DFT results

K3Pu3SnSe8 in R-3m by r2SCAN+rVV10 -> local magnetic moment on Pu 4.74 μB, local magnetic moment on Sn 0.03 μB